- freestanding (001)-oriented Hf0.5Zr0.5O2 thin film 6 cation layers thick, cut from the ferroelectric orthorhombic Pca2_1 phase, polar axis c, Hf and Zr in alternate planes, with 1 × (O replaced by N on the positive face and O replaced by F on the negative face) per 26 Å² cell: r2SCAN on r2SCAN+rVV10 geometries (remark: not checked against measurements; rough, as the bare film leaves this phase) energy change from the bare film (per pair of charges put on the faces, taking up HF and NH3 and giving off H2O, negative if favorable) 2.308 eV
- freestanding (011)-oriented ZrO2 thin film 8 cation layers thick, cut from the ferroelectric orthorhombic Pca2_1 phase, polar axis c, with 1 × (O added as a peroxide) on each face per 38 Å² cell, faces named by its polarization as cut: r2SCAN on r2SCAN+rVV10 geometries (remark: not checked against measurements; the film left that phase as it relaxed, and what it became depends on the search; rough, as the bare film leaves this phase) energy change from the bare film (per O added as a peroxide, taking up O2, negative if favorable) 0.188 eV
- free-standing (100) slab of tetragonal (P42/nmc) HfO2 with 8 cation layers, indexed on a 3.6 × 3.6 × 5.2 Å cell, with 3 × (O replaced by NH) on each face per 37 Å² cell: PBEsol on r2SCAN+rVV10 geometries (remark: not checked against measurements; it may have no barrier to the lower form; rough, as the bare film leaves this phase; only metastable) energy change from the bare film (per O replaced by NH, taking up NH3 and giving off H2O, negative if favorable) 1.048 eV
- freestanding (0001)-oriented film of wurtzite ZnO (P63mc, 3 cation layers thick), 2×2 cell, with 2 × (F⁻ added on the positive face and H⁺ added on the negative face) per 36 Å² cell: r2SCAN on r2SCAN+rVV10 geometries (remark: not checked against measurements; rough, as the bare film leaves this phase) energy change from the bare film (per pair of charges put on the faces, taking up HF, negative if favorable) -1.611 eV
- freestanding (0001)-oriented film of wurtzite GaN (P63mc, 2 cation layers thick), 2×2 cell, with 3 × (F⁻ added on the positive face and H⁺ added on the negative face) per 35 Å² cell: r2SCAN+rVV10 (remark: not checked against measurements; rough, as the bare film leaves this phase) energy change from the bare film (per pair of charges put on the faces, taking up HF, negative if favorable) -2.003 eV